Computed values

According to r2SCAN+rVV10, YBa2Sb2 (Ibam) has a field gradient Vzz (Ba) of -5.96 ×10²¹ V/m², a field gradient's asymmetry (Ba) of 0.66, a quadrupole coupling size (Ba) of 34.0 MHz, a highest NQR line (Ba) of 18.2 MHz, a field gradient Vzz (Y) of -7.25 ×10²¹ V/m² and a field gradient's asymmetry (Y) of 0.88.
At the r2SCAN meta-GGA level, Bi2(SO4)3 (bismuth sulfate) (R-3) shows a distance to the next valence band of 0.00 eV.
According to r2SCAN meta-GGA, Au7In2Ge2 (C2/m) has a colour CIELAB (L*) of 89, a colour CIELAB (a*) of -1, a colour CIELAB (b*) of 2 and a colour CIELAB (C*) of 2.
At the r2SCAN+rVV10 level, C16H11NO2 (P-1) shows a mean Bader basin volume (C) of 10.3 Å³, a mean Bader basin volume (H) of 6.1 Å³, a mean Bader basin volume (O) of 17.4 Å³ and a mean Bader basin volume (N) of 14.9 Å³.
According to r2SCAN+U, NaUF5·H2O (P2_1/c) has a volume of 11.6 Å³/atom.
According to r2SCAN+U+rVV10 shifted to the HSE06 gap, TiOI (Pmmn) has a refractive index at 589 nm (along a) of 2.43, a refractive index at 589 nm (along b) of 2.31 and a refractive index at 589 nm (along c) of 2.41.
According to r2SCAN meta-GGA, Sn3ZnRh2Ca2 (Cm) has an absorption of a small sphere in water (400 to 700 nm) of 21 μm²/μm³ and an absorption of a small sphere in water (700 to 1350 nm) of 7.1 μm²/μm³.
According to r2SCAN+rVV10, Ag2CsI2Br (P2_1/m) has a field gradient Vzz (Cs) of 3.65 ×10²¹ V/m², a field gradient's asymmetry (Cs) of 0.73, a quadrupole coupling size (Cs) of 0.302 MHz, a highest NQR line (Cs) of 0.061 MHz, a field gradient Vzz (Ag) of 3.32 ×10²¹ V/m² and a field gradient's asymmetry (Ag) of 0.71.
According to r2SCAN meta-GGA, InZr5Sb3 (P6_3/mcm) has a formation energy of -0.75 eV/atom.
According to r2SCAN meta-GGA, ZrY2LaN4 (P2/m) has a bulk modulus of 177 GPa.
At the r2SCAN+U level, NpPb2KBr8 (P2/m) shows a formation energy of -1.50 eV/atom.
At the r2SCAN+rVV10 level, NbSrRb5As4 (Cc) shows a formation energy of -0.76 eV/atom.
According to r2SCAN+rVV10, NpYLi2Te4 (P2/m) has a nearest neighbours (Li–Te) of 3.02 Å, a nearest neighbours (Y–Te) of 3.08 Å and a nearest neighbours (Np–Te) of 3.13 Å.
According to r2SCAN+U, FeMn3Ca2Sr2O12 (Pm) has a mean Bader basin volume (Sr) of 14.4 Å³, a mean Bader basin volume (Ca) of 11.3 Å³, a mean Bader basin volume (Mn) of 6.6 Å³, a mean Bader basin volume (Fe) of 6.5 Å³ and a mean Bader basin volume (O) of 11.6 Å³.
According to r2SCAN meta-GGA, MgAc2PbO6 (P2_1/c) has a mean electron effective mass of 0.55 m_e.
According to r2SCAN meta-GGA, Sc2MgZrN (P4/mmm) has a colour CIELAB (L*) of 74, a colour CIELAB (a*) of -5, a colour CIELAB (b*) of 0.00 and a colour CIELAB (C*) of 5.
According to r2SCAN meta-GGA, Ni4Y2GeSb3 (P-4m2) has a colour CIELAB (L*) of 76, a colour CIELAB (a*) of -1, a colour CIELAB (b*) of 3 and a colour CIELAB (C*) of 3.
At the r2SCAN+rVV10 level, AuCrTe4 (P2/m) shows an electrons per atom (filled shells, Au 5d) of 9.5, a band centre from the Fermi level (filled shells, Au 5d) of -5.28 eV, an electrons per atom (filled shells, Cr 3d) of 4.9, a band centre from the Fermi level (filled shells, Cr 3d) of -2.55 eV, an electrons per atom (filled shells, Te 5s) of 1.9 and a band centre from the Fermi level (filled shells, Te 5s) of -11.74 eV.
At the r2SCAN+rVV10 level, Bi4ScY2Ca (P2/m) shows a plasma frequency of 2.95 eV, a rms Fermi velocity of 5.59 ×10⁵ m/s, a resistivity times mean free path of 34.5 ×10⁻¹⁶ Ω m², a lowest plasma frequency of 2.73 eV, a highest plasma frequency of 3.10 eV and a resistivity times mean free path along best axis of 31.4 ×10⁻¹⁶ Ω m².
According to r2SCAN meta-GGA, double perovskite IrYBa2O6 has a colour CIELAB (L*) of 51, a colour CIELAB (a*) of -5, a colour CIELAB (b*) of -7 and a colour CIELAB (C*) of 9.
According to r2SCAN+U, MgCr2O4 (magnesium chromite) (Fd-3m) has an electron density of states mass of 1.4 m_e, an effective density of conduction states at 300 K of 4.2e+19 per cm³, a distance to the next conduction band of its spin of 0.03 eV, a hole mass of 3.5 m_e, a hole density of states mass of 3.9 m_e and an effective density of valence states at 300 K of 2e+20 per cm³.
According to r2SCAN shifted to the HSE06 gap, Ce4Y2O11 (P-4m2) has an onset of direct absorption at 1 per μm of 3.62 eV, a calculated onset above band gap of 0.13 eV, an onset of direct absorption at 10 per μm of 3.78 eV, a direct absorption at 589 nm of 0.00 per μm and an efficiency of an ideal solar cell 0.5 μm thick by direct absorption of 0.8 %.
According to r2SCAN meta-GGA, W2NiIr (Pmmm) has a states at the Fermi level of 0.63 per eV per atom.
According to r2SCAN meta-GGA, NbMgF6 (C2/m) has a magnetisation of 0.10 T.
At the r2SCAN+rVV10 level, GeI4O12 (P-1) shows an electrons per atom (filled shells, Ge 4s) of 0.6, a band centre from the valence band top (filled shells, Ge 4s) of -8.77 eV, an electrons per atom (filled shells, Ge 4p) of 1.0, a band centre from the valence band top (filled shells, Ge 4p) of -5.67 eV, an electrons per atom (filled shells, I 5p) of 2.2 and a band centre from the valence band top (filled shells, I 5p) of -5.27 eV.
According to r2SCAN meta-GGA, SrGeRuO5 (C2/c) has a net magnetic moment of 0.00 μB/atom.
At the r2SCAN+rVV10 shifted to the HSE06 gap level, Tm2SmK3S6 (C2/m) shows a refractive index at long wavelengths of 2.16, an electronic permittivity of 4.65, a refractive index at 589 nm of 2.25, a birefringence at long wavelengths of 0.103, a birefringence at 589 nm of 0.130 and a Abbe number of 16.
According to r2SCAN meta-GGA, KYbN4H8 (C2/c) has a mean electron effective mass of 31.00 m_e.
According to r2SCAN meta-GGA, HfCdK2S4 (P2/m) has a field gradient Vzz (Cd) of 9.25 ×10²¹ V/m², a field gradient's asymmetry (Cd) of 0.02, a field gradient Vzz (Hf) of -9.55 ×10²¹ V/m², a field gradient's asymmetry (Hf) of 0.54, a quadrupole coupling size (Hf) of 778 MHz and a highest NQR line (Hf) of 162 MHz.
According to r2SCAN meta-GGA, Cr2Ti4Ge5 (Ibam) has an electrons per atom (filled shells, Ge 4p) of 3.0 and a band centre from the Fermi level (filled shells, Ge 4p) of -3.55 eV.
According to r2SCAN meta-GGA, Ag5Au5Ga2 (C2/m) has a reflectance (450 nm) of 63 %, a reflectance (550 nm) of 77 %, a reflectance (633 nm) of 81 % and a reflectance (650 nm) of 81 %.
According to r2SCAN+U+rVV10, CrCo5O12 (P-1) has a hole density of states mass of 7.3 m_e, an effective density of valence states at 300 K of 5e+20 per cm³ and a distance to the next valence band of its spin of 0.11 eV.